B at the Rh(111)/Ti(0001) coincidence interface (most stable site, one solute atom per 1.00 nm², matched at 16:13 surface cells, rotated by 13.9°, Ti strained by 1.6% and 1.6%) was studied in r2SCAN (remark: an idealized interface, with no sites tried inside the Ti; a lower structure may exist), where its shortest B-Rh distance from the solute equals 2.01 Å, its Bader charge of the B solute equals 0.25 e, its Hirshfeld-projected local moment on the B impurity atom equals 0.00 Bohr magnetons and its V_Voronoi of the B solute equals 8.6 Å3.